Relaxed structures from a DFT study of the In vacancy at the In core of the 30° Shockley partial in InP (F-43m)

They can include metastable forms and reference structures, such as a clean host or a free molecule. Learned potentials proposed many of the starting structures, and made any amorphous part.

The defect in the dipole's cell (In287P288, charge -3), relaxed in r2SCAN:
575
Lattice="22.3452 -20.4671 0.9988 21.172 20.4671 -0.9253 0 0 16.707" pbc="T T T"
P 13.003 9.796 -0.401
In 29.916 10.629 -0.339
In 15.426 10.656 -0.282
P 15.449 13.221 -0.276
P 17.898 6.388 -0.22
P 25.151 6.368 -0.18
In 20.317 7.226 -0.181
In 27.56 7.214 -0.238
P 20.285 9.783 -0.204
P 27.517 9.772 -0.248
In 22.699 10.627 -0.197
P 22.697 13.184 -0.166
In 25.104 14.033 -0.198
In 17.874 14.062 -0.188
P 22.82 2.965 -0.089
In 17.974 3.834 -0.141
In 25.23 3.809 -0.108
P 17.943 16.621 -0.112
P 25.129 16.589 -0.118
In 20.367 17.479 -0.074
In 15.859 0.438 0.043
In 22.963 0.411 0.043
P 13.519 -0.481 0.139
In 20.708 -2.985 0.177
In 27.995 -2.983 0.246
In 13.548 -3.034 0.294
P 30.525 -7.226 0.399
P 32.954 -3.733 0.372
In 11.179 -6.567 0.484
In 32.94 -6.3 0.491
P 11.224 -4.051 0.496
P 8.741 -7.293 0.622
In 6.348 -3.007 0.74
In 35.385 -2.906 0.819
P 6.39 -0.444 0.879
In 4.054 0.466 0.987
P 42.885 -0.425 1.061
In 40.462 0.425 1.074
P 35.574 -0.367 1.184
P 4.401 3.001 1.238
In 6.857 3.829 1.306
P 6.919 6.388 1.419
In 35.9 3.858 1.475
P 35.96 6.421 1.544
In 9.359 7.209 1.619
P 9.967 -0.639 1.655
P 11.891 2.921 1.721
P 33.489 3.13 1.668
In 31.155 7.263 1.697
P 31.134 9.816 1.734
In 11.792 10.681 1.669
P 14.244 6.383 1.768
P 28.767 6.376 1.846
P 16.648 9.795 1.816
In 26.316 10.622 1.847
In 14.303 3.823 1.852
In 28.852 3.81 1.896
P 21.531 6.375 1.916
In 16.667 7.234 1.854
In 23.945 7.218 1.908
P 23.907 9.777 1.89
In 19.069 10.64 1.878
P 19.082 13.2 1.903
P 26.305 13.179 1.878
In 21.498 14.05 1.927
P 31.219 -0.456 2.036
P 19.195 2.975 1.97
P 26.441 2.969 1.987
In 21.608 3.818 1.991
P 21.556 16.609 2.01
In 23.969 17.471 1.992
P 24.181 -0.442 2.142
In 12.243 0.408 2.145
In 19.364 0.425 2.148
In 26.583 0.415 2.12
In 21.908 -16.627 2.229
P 16.961 -0.428 2.191
P 19.499 -17.487 2.262
P 21.995 -14.067 2.325
In 24.412 -13.216 2.336
In 21.994 -6.394 2.342
P 21.93 -3.839 2.272
In 17.107 -2.981 2.302
In 24.345 -2.994 2.283
In 33.475 0.656 2.284
In 17.185 -13.203 2.383
P 24.44 -10.655 2.371
P 17.198 -10.646 2.42
In 19.605 -9.798 2.371
In 26.862 -9.809 2.418
P 26.853 -7.251 2.391
P 19.583 -7.241 2.358
In 14.755 -6.408 2.445
P 14.713 -3.852 2.406
P 29.23 -3.84 2.371
In 31.655 -2.942 2.407
In 29.276 -6.392 2.466
In 9.963 -3.102 2.486
P 31.724 -10.682 2.564
In 12.374 -9.824 2.563
P 12.359 -7.273 2.608
P 34.156 -7.212 2.605
In 7.536 -6.443 2.719
In 36.588 -6.385 2.812
P 7.559 -3.891 2.78
In 7.822 0.422 2.82
P 36.645 -3.826 2.886
In 39.09 -3.002 2.991
P 2.945 -0.435 3.085
In 0.547 0.435 3.118
P 39.347 -0.453 3.192
In 36.954 0.384 3.247
P 8.129 2.928 3.379
P 37.084 2.962 3.541
In 34.776 7.259 3.649
P 10.582 6.311 3.729
In 10.589 3.723 3.75
In 32.387 3.975 3.804
P 32.348 6.506 3.803
In 12.998 7.215 3.839
P 13.003 9.79 3.777
In 29.932 10.644 3.835
In 27.568 7.226 3.933
P 27.528 9.785 3.928
In 15.428 10.641 3.899
P 15.451 13.204 3.912
P 15.531 2.971 3.979
P 30.042 2.965 3.997
In 17.957 3.819 4.039
P 17.889 6.379 3.957
P 25.16 6.376 3.998
In 20.309 7.224 3.995
P 20.284 9.785 3.969
In 22.699 10.634 3.978
P 22.709 13.195 4.008
In 17.875 14.046 3.998
In 25.12 14.051 3.978
P 22.831 2.97 4.089
In 25.238 3.817 4.067
P 17.938 16.603 4.086
P 25.182 16.613 4.055
In 20.358 17.465 4.11
P 27.746 -0.45 4.25
P 20.598 -0.435 4.23
In 15.668 0.424 4.24
In 22.996 0.418 4.227
In 30.141 0.387 4.183
P 23.114 -17.476 4.314
In 25.538 -16.616 4.329
In 18.301 -16.632 4.364
P 25.622 -14.058 4.428
In 20.789 -13.212 4.419
P 23.208 -7.244 4.438
In 18.38 -6.395 4.45
P 18.323 -3.841 4.385
P 25.568 -3.846 4.391
In 20.726 -2.988 4.356
In 27.99 -2.995 4.434
P 13.231 -0.438 4.365
P 18.383 -14.067 4.459
In 28.05 -13.211 4.499
P 20.81 -10.651 4.458
P 28.088 -10.647 4.518
In 16.001 -9.804 4.52
In 23.225 -9.802 4.455
P 15.978 -7.251 4.517
In 25.629 -6.401 4.468
In 13.481 -2.987 4.473
P 13.603 -10.661 4.618
In 30.518 -9.793 4.633
P 30.531 -7.22 4.574
P 32.985 -3.725 4.56
In 11.116 -6.363 4.67
In 32.952 -6.307 4.667
P 11.063 -3.774 4.691
P 8.735 -7.268 4.799
In 6.428 -3.003 4.909
In 35.456 -2.968 4.993
P 6.715 -0.442 5.005
In 4.27 0.427 5.126
In 33.597 0.651 5.096
P 42.876 -0.442 5.266
In 40.489 0.432 5.318
P 35.855 -0.465 5.41
P 4.432 2.982 5.402
In 6.875 3.814 5.46
P 6.929 6.379 5.584
In 35.955 3.896 5.653
P 35.98 6.445 5.73
In 9.363 7.208 5.787
In 11.792 10.677 5.845
P 11.843 2.883 5.924
P 33.574 3.096 5.874
In 31.152 7.281 5.914
P 31.133 9.827 5.92
In 14.272 3.794 6.042
P 14.23 6.362 5.95
P 28.766 6.384 6.024
In 16.656 7.22 6.032
P 16.646 9.783 5.997
In 26.312 10.618 6.022
P 19.198 2.977 6.142
In 28.839 3.822 6.068
P 21.53 6.377 6.09
In 23.943 7.219 6.082
P 23.902 9.776 6.064
In 19.068 10.63 6.056
P 19.088 13.19 6.084
P 26.297 13.173 6.058
In 21.503 14.046 6.102
P 26.439 2.968 6.168
In 21.611 3.821 6.164
P 21.565 16.605 6.183
In 23.976 17.477 6.154
P 16.978 -0.435 6.291
P 24.186 -0.44 6.342
P 31.508 -0.365 6.271
In 19.375 0.426 6.29
In 26.586 0.415 6.337
P 19.505 -17.477 6.445
In 21.914 -16.617 6.41
P 21.996 -14.057 6.503
In 24.411 -13.2 6.514
P 24.445 -10.641 6.547
P 19.587 -7.236 6.543
In 21.999 -6.391 6.525
P 14.713 -3.859 6.535
P 21.936 -3.835 6.459
P 29.266 -3.811 6.545
In 17.105 -2.987 6.459
In 24.352 -2.992 6.469
In 17.209 -13.192 6.563
P 17.206 -10.637 6.606
In 19.613 -9.792 6.553
In 26.869 -9.794 6.598
P 26.868 -7.233 6.567
In 14.76 -6.413 6.603
In 29.295 -6.374 6.644
In 31.689 -2.9 6.59
In 12.092 0.392 6.555
P 31.725 -10.683 6.74
In 12.379 -9.831 6.7
P 12.361 -7.281 6.698
P 34.157 -7.215 6.785
In 7.529 -6.457 6.908
In 9.926 -3.096 6.914
In 36.595 -6.409 7.005
P 7.528 -3.91 6.999
P 36.654 -3.852 7.091
In 39.09 -2.997 7.187
P 2.991 -0.427 7.186
In 7.674 0.444 7.233
In 0.594 0.438 7.262
P 39.342 -0.445 7.421
In 36.968 0.464 7.502
P 8.084 2.964 7.577
P 9.927 -0.629 7.743
P 37.111 3.011 7.733
In 34.774 7.277 7.837
In 10.56 3.742 7.94
P 10.572 6.324 7.908
In 32.393 3.893 7.98
P 32.368 6.445 7.981
In 12.993 7.219 8.015
P 13.001 9.793 7.955
In 29.915 10.629 8.023
P 17.895 6.39 8.134
In 27.557 7.215 8.118
P 20.282 9.785 8.15
P 27.516 9.772 8.105
In 15.429 10.637 8.08
P 15.457 13.199 8.104
P 15.56 2.974 8.152
P 30.027 2.997 8.18
In 17.972 3.836 8.211
P 25.149 6.371 8.175
In 20.314 7.228 8.172
In 22.696 10.629 8.156
P 22.695 13.186 8.188
In 17.881 14.045 8.177
In 25.102 14.035 8.156
P 25.127 16.591 8.237
In 30.246 0.453 8.34
P 22.824 2.968 8.267
In 25.232 3.814 8.251
P 17.957 16.603 8.265
In 20.379 17.472 8.29
P 20.562 -0.428 8.412
P 27.848 -0.432 8.42
In 15.857 0.439 8.395
In 22.974 0.415 8.417
P 23.127 -17.473 8.486
In 25.551 -16.615 8.491
In 20.712 -2.981 8.533
P 13.518 -0.482 8.492
In 18.341 -16.617 8.562
P 18.395 -14.056 8.644
P 25.628 -14.056 8.595
In 20.802 -13.204 8.603
P 20.822 -10.644 8.637
In 23.235 -9.793 8.636
P 23.223 -7.235 8.616
In 18.367 -6.388 8.628
In 25.643 -6.388 8.646
P 18.303 -3.831 8.562
P 25.593 -3.83 8.569
In 13.547 -3.035 8.648
In 28.021 -2.984 8.616
In 28.058 -13.22 8.667
P 28.09 -10.653 8.693
In 15.988 -9.796 8.7
P 15.96 -7.239 8.697
P 32.967 -3.738 8.744
P 13.579 -10.632 8.798
In 30.517 -9.795 8.811
P 30.527 -7.221 8.755
In 11.177 -6.567 8.837
P 11.223 -4.052 8.849
In 32.949 -6.321 8.852
P 8.74 -7.294 8.977
In 6.346 -3.006 9.094
In 35.423 -2.988 9.175
P 6.388 -0.444 9.234
In 4.053 0.467 9.345
P 42.951 -0.437 9.441
In 40.556 0.434 9.505
P 35.756 -0.45 9.56
P 4.399 3.003 9.591
In 6.855 3.83 9.659
P 6.919 6.389 9.773
In 35.99 3.887 9.873
P 35.976 6.44 9.909
P 9.967 -0.638 9.997
In 9.359 7.209 9.973
In 11.791 10.682 10.026
P 11.89 2.921 10.074
P 33.566 3.156 10.114
P 14.243 6.383 10.123
In 31.161 7.256 10.088
P 31.137 9.81 10.093
In 33.616 0.661 10.171
In 14.301 3.823 10.206
P 28.767 6.383 10.201
In 16.666 7.231 10.213
P 16.649 9.791 10.181
P 23.904 9.779 10.242
In 19.07 10.636 10.238
In 26.313 10.624 10.2
P 26.304 13.181 10.23
P 19.191 2.977 10.321
P 26.444 2.967 10.342
In 21.604 3.822 10.342
In 28.844 3.824 10.29
P 21.528 6.378 10.268
In 23.941 7.222 10.262
P 19.085 13.195 10.27
In 21.5 14.046 10.287
P 21.56 16.604 10.375
In 23.971 17.469 10.352
P 16.957 -0.428 10.542
P 24.23 -0.431 10.501
P 31.398 -0.412 10.525
In 12.242 0.409 10.497
In 19.357 0.427 10.499
In 26.65 0.416 10.514
P 19.524 -17.475 10.641
In 21.93 -16.618 10.593
P 21.942 -3.83 10.625
In 24.359 -2.984 10.642
P 22.006 -14.058 10.683
In 17.206 -13.191 10.746
In 24.421 -13.206 10.692
P 24.449 -10.645 10.725
In 19.613 -9.79 10.727
P 19.59 -7.233 10.712
P 26.868 -7.234 10.746
In 22.003 -6.386 10.697
P 29.265 -3.811 10.736
In 17.105 -2.981 10.655
P 17.206 -10.636 10.776
In 26.871 -9.796 10.774
In 14.755 -6.408 10.799
In 29.292 -6.372 10.828
P 14.713 -3.853 10.759
In 9.963 -3.099 10.837
In 31.71 -2.961 10.823
P 31.724 -10.681 10.919
In 12.375 -9.824 10.918
P 12.358 -7.273 10.96
P 34.153 -7.211 10.972
In 7.535 -6.439 11.072
P 7.559 -3.889 11.132
In 36.585 -6.384 11.182
In 7.825 0.424 11.171
P 36.634 -3.83 11.279
In 39.078 -3.002 11.352
P 2.961 -0.438 11.453
In 0.569 0.435 11.507
P 39.335 -0.45 11.556
P 8.13 2.929 11.731
In 36.95 0.4 11.774
P 37.104 2.988 11.95
In 34.77 7.26 12.023
In 10.59 3.724 12.105
P 10.583 6.312 12.083
P 13.003 9.792 12.132
P 32.362 6.448 12.161
In 12.998 7.218 12.193
In 29.93 10.649 12.189
P 15.53 2.971 12.333
In 32.416 3.899 12.338
P 17.889 6.377 12.313
P 25.155 6.378 12.347
In 27.563 7.231 12.293
P 20.285 9.783 12.327
P 27.526 9.789 12.279
In 15.425 10.649 12.259
In 22.7 10.633 12.334
P 15.446 13.212 12.28
In 25.122 14.049 12.333
P 22.826 2.97 12.436
P 30.034 2.978 12.367
In 17.956 3.818 12.393
In 25.232 3.82 12.42
In 20.309 7.223 12.351
P 22.712 13.193 12.365
In 17.869 14.055 12.357
P 25.187 16.611 12.412
P 17.926 16.612 12.451
In 20.348 17.465 12.469
P 20.595 -0.435 12.574
P 27.88 -0.417 12.613
In 15.665 0.424 12.592
In 22.993 0.418 12.564
P 23.123 -17.474 12.68
In 18.312 -16.62 12.747
In 25.544 -16.614 12.688
P 18.323 -3.84 12.736
P 25.588 -3.829 12.744
In 20.726 -2.988 12.707
P 13.228 -0.438 12.716
In 30.325 0.437 12.745
P 18.393 -14.057 12.822
P 25.625 -14.056 12.785
In 20.797 -13.203 12.778
P 20.817 -10.642 12.813
In 23.232 -9.792 12.81
P 23.218 -7.234 12.792
In 18.38 -6.395 12.803
In 25.64 -6.386 12.824
In 13.48 -2.986 12.826
In 28.013 -2.968 12.807
In 28.052 -13.209 12.854
P 28.088 -10.646 12.873
In 16 -9.805 12.878
P 15.977 -7.252 12.87
P 30.529 -7.22 12.933
P 13.6 -10.661 12.971
In 30.516 -9.79 12.988
In 11.116 -6.362 13.023
In 32.942 -6.289 13.034
P 11.062 -3.772 13.043
P 32.982 -3.726 12.958
P 8.734 -7.264 13.15
In 6.432 -3.002 13.264
In 35.43 -2.789 13.333
P 6.726 -0.443 13.361
In 4.282 0.426 13.49
P 42.852 -0.442 13.632
P 35.323 -0.261 13.564
In 40.45 0.418 13.704
P 4.438 2.982 13.76
In 6.88 3.815 13.815
P 6.931 6.379 13.937
In 35.794 3.876 14.03
P 35.964 6.434 14.092
In 9.364 7.21 14.141
P 33.563 2.746 14.222
In 11.792 10.686 14.199
P 11.844 2.883 14.278
P 14.232 6.363 14.304
In 31.16 7.275 14.259
P 31.132 9.824 14.265
In 14.273 3.795 14.397
In 28.825 3.827 14.444
P 21.531 6.375 14.444
P 28.765 6.391 14.372
In 16.657 7.222 14.388
In 23.944 7.217 14.437
P 16.647 9.785 14.353
P 23.904 9.774 14.419
In 19.068 10.633 14.411
In 26.313 10.617 14.377
P 19.088 13.193 14.437
P 26.299 13.172 14.413
P 19.198 2.975 14.494
P 26.424 2.964 14.512
In 21.611 3.819 14.516
In 21.503 14.047 14.457
P 21.565 16.605 14.536
In 23.976 17.476 14.508
P 16.975 -0.436 14.642
In 19.372 0.424 14.636
In 26.577 0.406 14.647
P 24.174 -0.443 14.671
P 31.761 -0.246 14.723
P 19.507 -17.488 14.816
In 21.91 -16.619 14.774
P 21.933 -3.838 14.809
In 17.104 -2.988 14.811
In 24.348 -2.994 14.816
P 21.996 -14.059 14.86
In 17.189 -13.201 14.922
In 24.41 -13.201 14.87
P 24.444 -10.642 14.901
In 19.607 -9.795 14.907
P 19.584 -7.238 14.896
P 26.867 -7.235 14.922
In 21.996 -6.393 14.877
P 14.712 -3.859 14.888
P 29.271 -3.808 14.906
In 31.661 -2.766 14.948
In 12.089 0.39 14.907
P 17.201 -10.642 14.961
In 26.867 -9.794 14.952
In 14.759 -6.413 14.957
In 29.292 -6.363 15
P 31.726 -10.681 15.092
In 12.376 -9.83 15.055
P 12.36 -7.28 15.051
P 34.152 -7.211 15.14
In 7.53 -6.456 15.261
In 36.57 -6.343 15.344
In 9.928 -3.093 15.269
P 7.531 -3.909 15.353
P 36.608 -3.783 15.425
In 39.045 -2.957 15.531
P 2.986 -0.428 15.54
In 0.586 0.433 15.617
In 7.682 0.444 15.589
P 39.128 -0.397 15.73
In 36.64 0.45 15.67
P 8.088 2.965 15.932
P 9.931 -0.63 16.106
P 37.051 2.987 16.065
In 32.415 3.839 16.182
In 34.745 7.273 16.184
In 10.563 3.743 16.293
P 10.574 6.325 16.261
P 32.353 6.417 16.318
In 12.996 7.222 16.368
In 30.17 0.392 16.548
P 15.562 2.973 16.506
P 30.021 2.973 16.514
P 27.763 -0.442 16.749
P 23.129 -17.478 16.843
In 25.551 -16.617 16.847
P 20.553 -0.432 16.759
In 18.273 -16.638 16.902
P 25.627 -14.059 16.949
P 18.3 -3.833 16.915
P 25.573 -3.845 16.92
P 18.379 -14.072 16.995
In 20.783 -13.215 16.955
In 28.057 -13.222 17.02
P 20.812 -10.654 16.989
P 28.089 -10.657 17.046
In 23.225 -9.803 16.988
P 23.212 -7.246 16.969
In 18.364 -6.391 16.981
In 25.631 -6.399 16.997
In 15.982 -9.8 17.052
P 15.957 -7.242 17.05
P 13.573 -10.633 17.152
In 30.515 -9.796 17.162
